Computed values

Crystal, System, Functional, Remark, Bader charge of the attacked Si [e], Bader charge of the leaving C [e]
hydrogenated amorphous silicon carbide (SiC:H) with 42% H (modelled as Si40C44H60), "reaction Si-CH3 + CH3OH → Si-OCH3 + CH4 of one molecule with one Si-CH3 bond, at one 1.87 Å bond picked for a low transition state, with the attacked Si bonded to 1 H and 3 C, and the leaving C to 3 H and 1 Si at angles of 107°, 112° and 114° to the bond, before the molecule comes", r2SCAN+rVV10, the glass is a bond-switching model, 2.70, -0.74